DFT results

Compound	Symmetry	Functional	Remark	Calculated absorption onset relative to the band gap [eV]	E_onset (direct absorption, α = 10/μm) [eV]	Absorption coefficient at 589 nm from direct transitions [per μm]	Theoretical maximum power conversion efficiency of a 0.5 μm thick solar cell from direct absorption [%]
orthorhombic NpRa2S4	Pbam	r2SCAN+rVV10 shifted to the HSE06 gap	-	0.12	3.12	0.00	10.7
monoclinic Sc2TmNa3Se6	C2/m	r2SCAN shifted to the HSE06 gap	4f levels left out	0.75	3.22	0.00	2.5
monoclinic ThAu2Tl2Te4	C2/m	r2SCAN+rVV10 shifted to the HSE06 gap	-	0.37	1.92	16	20.8
hexagonal Ni3Mg2O8	P6_3mc	r2SCAN+U shifted to the HSE06 gap	-	0.23	2.59	0.00	14.6
K3PrBi2Se6	C2/m	r2SCAN+rVV10 shifted to the HSE06 gap	4f levels left out	0.36	3.05	0.00	4.5
monoclinic CoZnO3	C2/c	r2SCAN+U shifted to the HSE06 gap	-	0.02	2.31	2.4	23.5
wurtzite GaSb	P63mc	r2SCAN+rVV10 shifted to the HSE06 gap	-	0.25	2.12	8.7	20.2
monoclinic ThAg2Tl2S4	C2/m	r2SCAN+rVV10 shifted to the HSE06 gap	-	0.32	3.13	0.00	14.0
rhombohedral Ge2TeI2	R-3m	r2SCAN+rVV10 shifted to the HSE06 gap	-	0.01	1.85	13	29.6
rhombohedral MnFe3Sn2P6O24	R3	r2SCAN+U shifted to the HSE06 gap	-	0.08	1.32	0.53	10.0
AgFe(SeO4)2	C2/m	r2SCAN+U shifted to the HSE06 gap	-	0.10	3.31	0.00	11.1
Sr5As2OS	P4/mmm	r2SCAN+rVV10 shifted to the HSE06 gap	-	0.04	2.63	2.5	24.5
orthorhombic RhCoCsF6	Imma	r2SCAN+U shifted to the HSE06 gap	-	0.40	3.46	0.00	4.9
GeVSe3	P-1	r2SCAN+rVV10 shifted to the HSE06 gap	-	0.00	1.99	21	27.0
monoclinic V2CaRb3O8	C2/m	r2SCAN shifted to the HSE06 gap	-	0.03	2.37	0.00	14.2
monoclinic UKO3I	P2_1/m	r2SCAN shifted to the HSE06 gap	-	0.06	2.74	0.00	10.2